Calculated properties

We ran ωB97M-V/C-PCM//B3LYP-D4 on OH⁻-induced Ge-H bond rupture in the Ge(SiH3)3-H cluster of SiGe, with N(CH3)4⁺, in water (3 more waters included explicitly, 1 mol dm⁻³ etchant with its components already associated, proceeds directly with no adduct) (remark: this method missed its lab check; rough, as its top isn't a saddle; ωB97M-V's barriers for Ge and SiGe are far above those from measured etch rates) and found that its Gibbs energy barrier at 25 °C (largest rise from the reactants or any minimum reached first) is 120.3 kJ/mol and its log10 of the Eyring rate per bond in s⁻¹ (25 °C, 1 mol/L of preassociated etchant) is -8.3. When gaseous BMeEt (name: ethyl(methyl)boron) is calculated with binary-encounter-Bethe (BEB) theory on G0W0 levels//ωB97X-D3(BJ) (remark: not checked against measurements), the total electron-impact ionization cross section at 8 eV is 0.0924 Å², the total electron-impact ionization cross section at 10 eV is 0.411 Å², the total electron-impact ionization cross section at 12 eV is 0.722 Å², the total electron-impact ionization cross section at 15 eV is 1.75 Å², the total electron-impact ionization cross section at 20 eV is 4.47 Å² and the total electron-impact ionization cross section at 30 eV is 8.28 Å². When vacancy-mediated migration of silver in cubic OsAl [Pm-3m, No. 221] (substituting for Al, as a complex with a vacant Al site) is calculated with r2SCAN (remark: this method missed its lab check; an upper bound), the activation energy of diffusion at a fixed vacancy concentration is 2.64 eV. We ran HSE06 on potassium at the gallium position (KGa) in β-gallium oxide [C2/m, No. 12] (defect charge +1, S = 3/2, Ga position (4 × O, d_avg = 1.84 Å), ~C1 point symmetry) (remark: a lower, rearranged state exists) and found that its net spin on all the Ga atoms is -0.06 electrons, its net spin on all the K atoms is 0.05 electrons and its net spin on all the O atoms is 3.01 electrons. We ran a mean-field microkinetic model on r2SCAN+rVV10//rev-vdW-DF2 (worse than guessing on published processes) on thermal ALD of Co on Co(0001) from Co(CO)3(NO), then (CH3)2NNH2 (doses: 10 Pa for 2 s then 100 Pa for 10 s, with 5 s purges) (remark: this model missed its lab check; the model has no sink for the precursor's carbon, so any that stays limits growth; unlimited, CVD-like growth from an endless supply of gas, with solid Co3O4 favoured) and found that its net Co growth per cycle (300 °C) is 1400 atoms/nm² and its net Co growth per cycle (400 °C) is 71000 atoms/nm². We ran r2SCAN on cobalt substituting for aluminum at the Σ7 (321)[-111] symmetric tilt grain boundary in CsCl-type RuAl (one segregated atom for every 1.00 nm² of boundary) (remark: not checked against measurements) and found that its segregation energy from a substitutional site in bulk RuAl (negative if bound) (most stable site) is -0.22 eV. When Si on B's site next to a vacancy of N in BN [F-43m] (in its lowest form at each charge) is calculated with HSE06 (remark: not checked against measurements), the lowest principal value of the elastic dipole (positive if it expands the crystal) (charge +1, Fermi level at the valence band top) is -6.5 eV, the middle principal value of the elastic dipole (positive if it expands the crystal) (charge +1, Fermi level at the valence band top) is 15.1 eV and the highest principal value of the elastic dipole (positive if it expands the crystal) (charge +1, Fermi level at the valence band top) is 19.4 eV. When an Al atom (in a molecule with no bond to the surface; bonded to 3 C) of intact adsorbed AlEt3 on H/Ru(0001) (1 ML, fcc hollow) (coverage 0.99 × 10¹⁴ cm⁻²) is calculated with r2SCAN ΔSCF on r2SCAN+rVV10 geometries (remark: not checked against measurements; a charge-transfer final state, so the main line may lie higher), the core-level Al 2p3/2 binding-energy shift (relative to Al bonded to 3 C in gaseous AlEt3, after adding the adsorbate-free surface's work function) is -1.73 eV and the final-state (screening) part of the Al 2p3/2 shift (relative to Al bonded to 3 C in gaseous AlEt3, after adding the adsorbate-free surface's work function) is -1.75 eV. When an O atom (bonded to 2 Ga and 2 Zn; 3.11 Å from the defect) at interstitial H (charge +1; as a hydroxyl; nearest metals Ga at 2.3 Å, Zn at 2.4 Å, Ga at 2.5 Å, Ga at 2.5 Å and Zn at 2.6 Å) in amorphous Ga-Zn mixed oxide with a molar Ga-to-Zn ratio of 2:1 is calculated with r2SCAN (remark: such values missed their lab check; a learned potential made the glass), the quadrupole coupling C_Q of ¹⁷O is 2.07 MHz and the field-gradient asymmetry η is 0.50. When mercury at the silicon position (HgSi) in zinc blende SiGe [F-43m, No. 216] (an ordered alloy, charge +1, spin 3/2, about Td symmetry, nucleus: Si with 4 Ge at 2.40 Å, 7.87 Å from the atom with the most spin, mean of 12 alike) is calculated with HSE06 (remark: the ground state is unsure; probably depends on the cell's size; sensitive to the k-mesh; the isotropic part lacks core polarization), the principal ²⁹Si hyperfine value (smallest in size) is -0.49 MHz, the principal ²⁹Si hyperfine value (middle in size) is -0.64 MHz and the principal ²⁹Si hyperfine value (largest in size) is -3.09 MHz. We ran r2SCAN on r2SCAN+rVV10 geometries on an N atom (bonded to 2 H and C, and to Al of the surface; donating an H bond to O) of intact adsorbed aniline on hydroxylated α-Al2O3(0001) (5.1 terminal OH/nm², 5.1 bridging OH/nm²) (coverage 0.73 × 10¹⁴ cm⁻²) (remark: at best metastable, as a reacted form is lower; a bond of the surface opens) and found that its Bader charge of N (ground state) is -1.36 e, its Bader charge of N (with the core hole, counting its charge) is -1.30 e and its adsorbate's gain of Bader electrons with the core hole (which overstates the charge transfer) is 0.14. When a C atom (in C7H9Ru; bonded to 3 C and Ru) of the adsorbed product of the step Ru(EtCp)2 → Ru(EtCp)* + EtCp* on pristine iridium (111) substrate (coverage 0.98 × 10¹⁴ cm⁻²) is calculated with PBEsol ΔSCF on r2SCAN+rVV10 geometries (remark: not checked against measurements; the product may have lower forms), the core-level C 1s binding-energy shift (relative to C bonded to 3 C and Ru in gaseous Ru(EtCp)2, after adding the adsorbate-free surface's work function) is 0.10 eV. We ran r2SCAN on HSE06 geometries on a tungsten–nitrogen defect pair (WIn–NO) in monoclinic IGZO [P2/m, No. 10] (Ga and Zn ordered in rows, charge +1, spin 1/2, on the In site with 6 O at a mean 2.19 Å and the O site with 1 Ga and 3 In at a mean 2.15 Å, about Cs symmetry, nucleus: Ga with 4 O at 1.88 to 2.08 Å and 1 N at 2.04 Å, 3.48 Å from the atom with the most spin) (remark: sensitive to the k-mesh; rough, as it's sensitive to the k-mesh; the isotropic part lacks core polarization; in a test radical the isotropic part was over 25% off the all-electron value) and found that its isotropic ⁶⁹Ga hyperfine coupling a is 4.28 MHz and its axial ⁶⁹Ga hyperfine coupling b (A∥ = a + 2b) is -0.52 MHz. We ran ωB97M-V with measured sublimation enthalpies on the reaction Pt(CH3)2(cod)(g) + 45/2 O3(g) → Pt(s) + 10 CO2(g) + 13/2 H2(g) + 45/2 O2(g) + 5/2 H2O(g) (cod: 1,5-cyclooctadiene) (remark: this method missed its lab check) and found that its reaction enthalpy at 298 K is -90.08 eV. When interstitial N in MgZn3Se4 [P-43m] (an ordered alloy, with the pure elements as reservoirs) is calculated with rev-vdW-DF2 with HSE06 band edges (remark: a lower state may be missing; not checked against measurements), the formation energy with Fermi level in mid gap is 3.27 eV and the most stable charge with Fermi level in mid gap is 0.00 e. When an adsorbed tantalum cluster of 2 atoms on clean GaN(10-10) (most stable configuration found, no reaction with the surface) is calculated with rev-vdW-DF2 (remark: the same calculation in r2SCAN+rVV10 missed its lab check; the intact adatom is only metastable; rests on an intact structure that is metastable against reacting with the surface; a cluster reacted with the surface in this method), the binding energy per atom against isolated adatoms (positive if bound) is -0.38 eV and the energy to detach one atom as an isolated adatom is -0.75 eV.